Crystal; Space group; Case; expt.; Method; Remark; Result
CoFCl; -; sheet; -; WC; -; "calculated widest gap in the density of states around EF 0.321 eV; calculated gap between the highest occupied and lowest unoccupied levels 0.321 eV"
UGa3; No. 221; -; ordered moment 0.82 μB (AuCu3 type, for U); r²SCAN; -; "average DOS within approximately ±0.4 eV of the Fermi level 0.467 states/eV per atom; largest on-site spin moment 2.333 μB"
Ti4MoBi; No. 12; (010) face, film thickness 5.1 Å; -; HSE06; -; vacuum work function 3.5 eV
V5Al3; I-4m2; (100) surface, 3.7 Å film; -; PET-OMAD-S (machine-learned potential); -; γ_surf 2.2 J/m2
Hf4SnGe; P4/mcc; neutral H interstitial, 24-atom cell, from the pure elements; -; HSE06; doubtful: it includes the strain energy of another functional's geometry; formation enthalpy -1.0 eV
rhombohedral barium titanate; -; -; BaTiO3 (perovskite): band gap 3.2 eV (approximate, undoped); LC-ωPBE; -; "calculated widest gap in the density of states around EF 9.711 eV; calculated gap between the highest occupied and lowest unoccupied levels 9.711 eV"
CaGaI3; C2/m; (110) surface, 19.4 Å film; -; HSEsol; -; calculated bandgap 3.7 eV
Hf6TiC7; No. 166; -; -; HSE06; -; average DOS within approximately ±0.4 eV of the Fermi level 0.101 states/eV per atom
IrNiGe2Si2; No. 166; Al at the Ge position (Al_{Ge}), 1/8 substitution; -; r²SCAN; -; average DOS within approximately ±0.4 eV of the Fermi level 0.269 states/eV per atom
Hf4GaGeC2; No. 187; Zr at the Hf position (Zr_{Hf}) (site 2 of 2), 1/16 substitution; -; r2SCAN+SOC; doubtful: it includes the strain energy of another functional's geometry; substitution energy E_sub 0.0 eV
Sc4Co3RuC8; I-42m; -; -; r2SCAN+rVV10; -; calculated bandgap 0.0 eV
Zr2Pd4ZnAl; P-3m1; -; -; HSE06; -; average DOS within approximately ±0.2 eV of the Fermi level 0.541 states/eV per atom
vanadium ditelluride; No. 160; ultrathin sheet, 3 monolayers; -; vdW-DF2; -; magnetic moment per atom 0.3 Bohr magnetons per atom
LaNiRuGe2; I-4m2; (100) surface, 8.1 Å film; -; HISS; doubtful: it includes the strain energy of another functional's geometry; γ_surf 1.6 J/m2
CrIr; P4/mmm; (110) surface, 13.1 Å film; -; PBEsol; doubtful; "average nearest-neighbor distance 2.577 angstrom; vertical distance between the film's topmost and bottommost nuclei 11.25 angstrom; shortest nearest-neighbor distance 2.537 angstrom"
ZrWSi; Pnma; (100) surface, 10.4 Å film; -; r²SCAN; -; "average nearest-neighbor distance 2.577 angstrom; vertical distance between the film's topmost and bottommost nuclei 9.441 angstrom; shortest nearest-neighbor distance 2.418 angstrom"
lanthanum scandate; No. 187; (11-20) face, film thickness 17.8 Å; -; HISS; -; E_vac − E_VBM 6.3 eV
TaIr; No. 141; -; -; PET-OMat-S (machine-learned potential); -; lowest Γ-point phonon frequency excluding acoustic modes (imaginary reported as negative) 96.18 1/cm
Na2BrCl; P4/mmm; -; -; LDA; -; NaCl–NaBr mixing energy (Fm-3m endmembers as reference) 14.67 meV per atom
In2Ga3PAs4; No. 44; (010) face, film thickness 10.2 Å; -; r2SCAN+rVV10+SOC; doubtful: it includes the strain energy of another functional's geometry; γ_surf 0.8 J/m2
Pd3CuZn; No. 63; (110) face, film thickness 7.9 Å; -; PBEsol+DMFT; -; "largest lasting magnetic moment of any d shell in the paramagnetic regime 0.011 μB; highest instantaneous on-site magnetic moment of the d electrons 0.518 μB"
Fe3Pt4Ni; No. 51; Cu at the Fe position (Cu_{Fe}) (site 2 of 3), 1/12 substitution; -; BLYP; doubtful: it includes the strain energy of another functional's geometry; substitution energy E_sub 0.2 eV
HPN2; No. 19; neutral vacant N site (Va_{N}) (3-fold site), simulation box of 32 atoms; -; BLYP; -; "M_tot per cell 1 μB; largest on-site spin moment 0.242 μB"
Sc3NiC4; No. 71; Ti at the Sc position (Ti_{Sc}) (8-fold site), 1/12 substitution; -; HSE06; -; average DOS within approximately ±0.4 eV of the Fermi level 0.180 states/eV per atom